Simulation summary

| Compound | Space group | System | expt. | Method | Result |
|---|---|---|---|---|---|
| SnBiSbTe4 | - | nanosheet, +1% equibiaxial in-plane strain | - | HSE06@PBE | calculated energy gap 0.8 eV |
| ScMoGa2 | Pmm2 | +2% biaxial strain in the (001) plane | - | PBEsol | mean atomic volume 17 Å^3/atom |
| tetragonal CoPtAl2 | P4/mmm | at p = 6 GPa | - | PBE | net magnetic moment μ 0.2 Bohr magnetons per atom |
| CoFe | Cmmm | at 6 GPa | - | PBEsol | largest Fe–ligand distance in the first coordination shell 2.403 Å; ΔV/V -2.626 % |
| Ti2CrCN2 | P3m1 | on the lattice of Ti2HfCN2 | - | PBE | ⟨d_NN⟩ 2.128 Å; average Cr-site bond length (6 nearest neighbors) 2.211 Å |
| ScAl3O6 | Cm | +3.6% biaxial strain in the (100) plane | - | WC | calculated lowest direct band-gap energy E_dir 4.154 eV |
| monoclinic Na2IrO3 (sodium iridate) | C2/m | - | ordered moment = 0.22 μB (for Ir, zigzag order, neutron diffraction) | r2SCAN | N(E) within ~0.4 eV of E_F 0.342 states/eV per atom; spin polarization near the Fermi level -65.87 %; highest spin moment of any atom 0.451 μ_B |
| trigonal In6N5P | P3m1 | +0.8% (0001) biaxial strain | - | GFN1-xTB (tight binding) | energy difference ΔE with respect to the unstrained lattice 0.825 meV/atom; mean biaxial stress (tension positive) 0.913 GPa |